Computed values

optB86b-vdW gives a sheet of As2Te3 an E_vac − E_VBM of 4.94 eV.
r2SCAN+rVV10 gives the (010) surface of Mg2HgZnO4 (Amm2) (15.9 Å film) an E_vac − E_VBM of 5.84 eV.
revPBE gives a sheet of Ge6As5P (remark: doubtful) an E_vac − E_VBM of 5.18 eV.
GGA-PBE gives the orthorhombic ordered Ga0.5Al0.5N (100) surface (Pmn21, orthorhombic) (thickness t = 4.8 Å) a mean NN distance of 1.851 angstrom, a slab thickness between the outermost nuclei of 3.264 angstrom and a shortest interatomic contact of 1.803 angstrom.
r²SCAN gives tetragonal HfCoNiSi2 (I-4m2, tetragonal) an average DOS within approximately ±0.4 eV of the Fermi level of 0.403 states/eV per atom, a spin polarisation near the Fermi level of 1.78 % and a maximum spin magnetic moment on a single atom of 0.929 μB.
PBE+D3(BJ) gives monoclinic K2ZnCdO3 (P21, monoclinic) a volume per atom of 16.8 Å^3/atom.
GGA-PBEsol predicts that rhombohedral AgInSSe (R3m, rhombohedral) (remark: doubtful) has an average DOS within approximately ±0.4 eV of the Fermi level of 0.226 states/eV per atom.
MACE-MPA-0 (machine-learned potential) predicts that the tetragonal CaSeO4 (001) surface (I41/a, tetragonal) (thickness t = 8.7 Å) has a surface energy σ of 0.34 J m⁻².
GGA-PBEsol predicts that a V(Sn)⁰ center (next to 5 S and 1 Se) in orthorhombic ordered SnS1.5Se0.5 (Imm2, orthorhombic) (relative to the pure elements, supercell of 24 atoms) has a formation energy E_f of 2.95 eV.
GGA-PBEsol gives the (110) surface of RuIrSi2 (P4/mmm) (6.3 Å film) a work function of 5.04 eV.
GGA-PBE gives a Mg(Zn)⁰ center (site 1 of 4) in monoclinic ordered Mg0.375Zn0.625O (Cm, monoclinic) (relative to the pure elements, supercell of 32 atoms) a formation energy E_f of -2.40 eV.
GGA-PBEsol gives Co substituting for Ru in Ru2Ni (P-3m1) (12.5% Co) an average DOS within approximately ±0.4 eV of the Fermi level of 1.317 states/eV per atom.
rSCAN gives BaSr3S4 (Pm-3m) an electron effective mass m* of 0.43 m₀.
GGA-PBEsol predicts that a V(Zn)⁰ center in wurtzite ZnSe (P63mc, hexagonal) (36-atom supercell, Se-rich conditions) has a formation energy E_f of 1.81 eV.
r²SCAN gives the rhombohedral PtCuAl4 (11-20) surface (R-3m, rhombohedral) (thickness t = 6.2 Å) (remark: doubtful) an average DOS within approximately ±0.2 eV of the Fermi level of 0.383 states/eV per atom.
WC gives the cubic PbBi (001) surface (Fm-3m, cubic) (thickness t = 12.8 Å) (remark: doubtful) an average DOS within approximately ±0.2 eV of the Fermi level of 0.597 states/eV per atom.
GGA-PBE predicts that a V(Sb)⁰ center (next to 3 Al and 1 Ga) in trigonal GaAl2Sb3 (P3m1, trigonal) (24 atoms/cell) has a mean outward relaxation of the nearest neighbours around the defect of -0.133 angstrom and a maximum host-atom displacement of 0.823 angstrom.
PET-OMat-S+D3(BJ) (machine-learned potential) predicts that rhombohedral BiSb3Se2Te4 (R3m, rhombohedral) has a C44 of 23.05 GPa.
PET-MAD-S 1.6 (machine-learned potential) predicts that monoclinic ordered In0.75Ga0.25P (Pm, monoclinic) has a bulk modulus B_0 of 68 GPa.
GGA-PBE gives the hexagonal PtPb (10-10) surface (P63/mmc, hexagonal) (thickness t = 3.8 Å) a work function of 4.03 eV.
PET-OMat-S (machine-learned potential) predicts that Pb2SeS (P4/mmm) has a Debye characteristic temperature from elastic data of 194.7 K.
HSE06@PBE gives the (10-10) surface of KAlMo2O8 (P-3m1) (4.9 Å film) a CBM depth below vacuum of 5.45 eV.
GGA-PBEsol gives a neutral B-on-Fe antisite in Fe2B (I4/mcm) (24-atom cell) a mean outward relaxation of the nearest neighbours around the defect of -0.021 angstrom and a maximum host-atom displacement of 0.164 angstrom.
PBE+D3(BJ) gives an In(Mo) center (site 3 of 4) in trigonal ordered MoS1.25Se0.75 (P3m1, trigonal) (1/12 substitution) (remark: doubtful) a total spin magnetic moment of the cell of 0.280 μB and a maximum spin magnetic moment on a single atom of 0.089 μB.